amorphous InGaZnO4 (cooled at 270 K/ps), metal with a share of the trapped electrons at interstitial H (charge -1; with two electrons trapped on metals) by HSE06 ΔSCF on r²SCAN geometries (remark: not checked against measurements; a learned potential made the glass; without the cell's charged background, about 0.2 eV higher per unit of positive charge; some sites may ionize in a larger cell; some sites aren't minima in HSE06; some sites include a lasting rearrangement of the glass; most sites are probably less stable than at charge +1) → mean In 3d core-level binding-energy shift over 38 In sites (relative to the In mean in the defect-free film) -0.50 eV, lowest In 3d chemical shift from the mean indium binding energy in the defect-free film (38 sites where the atom is indium) -1.08 eV, In 3d core-level binding energy shift relative to the In average in the defect-free film (maximum over 38 sites where the atom is In) 0.06 eV, mean shift in In 3d core-electron binding energy (ΔCEBE) across the 18 sites whose first coordination shell is 4 O, measured from the In average in the defect-free film -0.54 eV
cubic Sc$_{2}$O$_{3}$, N substituting for O, net spin 1 μB at charge +4 and 2 μB at charge +3, in a metastable form at charge +4 by HISS + one-dimensional multiphonon theory with HSE06 coupling (remark: may be a broken-symmetry spin state; one charge is never the lowest (negative U); an unsure charge correction; the carrier changes its orbital on the way; the repulsion is overstated; such values missed their lab check badly, and real capture can be far faster) → direct multiphonon-emission cross section for valence-band hole capture at 300 K, q = +3 1e-23 cm²